Calculated properties

formula	system	functional	remark	lattice thermal conductivity at 300 K (1e17 defects/cm³) [W/(m K)]	lattice thermal conductivity at 300 K (1e18 defects/cm³) [W/(m K)]	lattice thermal conductivity at 300 K (1e19 defects/cm³) [W/(m K)]	lattice thermal conductivity at 300 K (1e20 defects/cm³) [W/(m K)]
3C-SiC	I substitutional on C, q = +1, without phonon-carrier scattering	r2SCAN + T-matrix and Boltzmann transport	this method missed its lab check on dopants that give free carriers; the defect's scattering is probably a little low; may not be converged in the phonon mesh	502	481	385	180